Task: estimate the HSE06 result for U2SiGeO8 in I-4, tetragonal (remark: doubtful).
Answer: calculated E_g 0.00 eV

Task: estimate the HSE06 result for the (001) facet of WCr in Imma, orthorhombic (8.5 Å film).
Answer: calculated E_g 0.00 eV

Task: estimate the evGW0@r2SCAN result for CuGaBr4 in C2, monoclinic.
Answer: calculated E_g 3.84 eV

Q: What does rVV10 give for the (110) facet of RhAuCu2 in P4/mmm, tetragonal (3.9 Å film)?
A: The calculated E_g is 0.00 eV.

Q: What does r2SCAN give for the (100) facet of CoAl3 in P42/mnm, tetragonal (12.4 Å film)?
A: The calculated E_g is 0.00 eV.

Task: estimate the HISS+SOC result for a (100) film of LaNiCuSi2 (about 8 Å thick (on the ordered crystal's own axes), with Au for the outermost Cu).
Answer: calculated E_g 0.00 eV

Q: What does HSEsol give for the (001) facet of CoCu2Al8 in C2/m, monoclinic (9.9 Å film)?
A: The calculated E_g is 0.00 eV.

Task: estimate the r2SCAN+rVV10 result for PdTe in R3m, rhombohedral.
Answer: calculated E_g 0.00 eV
As measured, PdTe (NiAs type, P63/mmc) has a band gap of 0 eV (a metal, no gap).

Q: What does HSE06 give for the (100) facet of Fe4Co3 in I4/mmm, tetragonal (7.0 Å film)?
A: The calculated E_g is 0.00 eV.

Task: estimate the r2SCAN result for the (100) surface of Li2PbGeSe4 in I-42m (3.4 Å film).
Answer: calculated E_g 2.08 eV

Task: estimate the HSE06 result for a (11-20) film of AuSnAs (about 8 Å thick (on the ordered crystal's own axes)).
Answer: calculated E_g 0.00 eV

Task: estimate the HSE06 result for the (11-20) facet of LuAuSi in P-6m2, hexagonal (4.3 Å film).
Answer: calculated E_g 0.00 eV

Q: What does r2SCAN give for TaRhCoZn in F-43m?
A: The calculated E_g is 0.00 eV.

Task: estimate the HSE06 result for CoNi2Al2 in I4/mmm, tetragonal.
Answer: calculated E_g 0.00 eV

Task: estimate the HSE06 result for Sr2Au4SnGe3 in P-4m2, tetragonal.
Answer: calculated E_g 0.00 eV

Task: estimate the HSE06 result for the (110) surface of Ti2MoAu in Fm-3m (4.5 Å film).
Answer: calculated E_g 0.00 eV